Computed values

When the dissociation of adsorbed CH<sub>3</sub>CH(CH<sub>3</sub>)CH(CH<sub>3</sub>)CH<sub>3</sub> into adsorbed CH<sub>3</sub>CH(CH<sub>3</sub>)C(CH<sub>3</sub>)CH<sub>3</sub> and H on Ru(0001) is calculated with harmonic transition-state theory on rev-vdW-DF2 (remark: this method missed its lab check on barriers), the 200 °C forward rate constant, log10(k/s⁻¹) is 4.7, the 300 °C forward rate constant, log10(k/s⁻¹) is 6.0, the 400 °C forward rate constant, log10(k/s⁻¹) is 7.0, the log10(k<sub>rev</sub>/s⁻¹) at 300 °C, per site at unit coverages is 6.9 and the reactive sticking coefficient at 300 °C (log10) is -3.9. When the reaction CH3NH2* → CH3NH* + H* on Mo(321) is calculated with harmonic transition-state theory on RPBE//rev-vdW-DF2, the 200 °C forward rate constant, log10(k/s⁻¹) is 6.4, the 300 °C forward rate constant, log10(k/s⁻¹) is 7.5, the 400 °C forward rate constant, log10(k/s⁻¹) is 8.2, the log10(k<sub>rev</sub>/s⁻¹) at 300 °C, per site at unit coverages is -3.5 and the reactive sticking coefficient at 300 °C (log10) is -2.5.